First-principles data

Compound & Space group & Case & Theory & Remark & Result \\
\hline
Al₈CuCoRu₂ & No. 123 & Pd substitutional on Ru (next to 8 Al and 2 Co), 1 in every 8 substituted & r2SCAN+rVV10 & - & D(E) averaged from about 0.4 eV below to about 0.4 eV above E_F 0.331 states/eV per atom \\
In2PSb & P3m1 & Zn substituting for In (next to 1 P and 3 Sb), 1 in 18 & DFT-PBEsol & - & D(E) averaged from about 0.4 eV below to about 0.4 eV above E_F 0.107 states/eV per atom \\
Sn₃HfTe₄S₄ & - & two-dimensional (2D) nanosheet & optB88-vdW & - & D(E) averaged from about 0.4 eV below to about 0.4 eV above E_F 0.211 states/eV per atom \\
Sn₇GaGe₈ & No. 8 & dopants close together & DFT-PBEsol & doubtful & D(E) averaged from about 0.4 eV below to about 0.4 eV above E_F 0.190 states/eV per atom; defect pairing energy (negative when pairing is favourable) 0.312 eV \\
theta-CuGa2 & P4/mmm & - & DFT (r2SCAN) & - & D(E) averaged from about 0.4 eV below to about 0.4 eV above E_F 0.217 states/eV per atom \\
Ti₄Si₃Ge & No. 65 & Sc substitutional on Ti (site 1 of 2), 6.25% Sc substitution & DFT-PBE & - & D(E) averaged from about 0.4 eV below to about 0.4 eV above E_F 0.656 states/eV per atom \\
TaMo3N4 & C2/m & W substituting for Mo (site 1 of 2), 8.33% W & DFT-PBEsol & - & D(E) averaged from about 0.4 eV below to about 0.4 eV above E_F 0.428 states/eV per atom \\
WAs2 & C2/m & - & AM05 & - & D(E) averaged from about 0.4 eV below to about 0.4 eV above E_F 0.421 states/eV per atom \\
Cu₅Mg₃ & No. 21 & - & revPBE+D3(BJ) & - & D(E) averaged from about 0.4 eV below to about 0.4 eV above E_F 0.280 states/eV per atom \\
Cu₆Ca₂P₅ & No. 139 & Te substitutional on P (site 1 of 3), 20% Te substitution & DFT (r2SCAN) & - & D(E) averaged from about 0.4 eV below to about 0.4 eV above E_F 0.290 states/eV per atom \\
InGaNAs & P3m1 & Si substituting for In, 1 in 9 & DFT-PBE & - & D(E) averaged from about 0.4 eV below to about 0.4 eV above E_F 0.264 states/eV per atom \\
MnLaSi & No. 129 & In substitutional on Si, 25% In substitution & DFT-PBE & - & D(E) averaged from about 0.4 eV below to about 0.4 eV above E_F 0.998 states/eV per atom; spin polarisation of the electronic states near the Fermi level -28.69 %; net spin magnetisation per cell 7.629 Bohr magnetons; maximum local spin moment 2.081 Bohr magnetons \\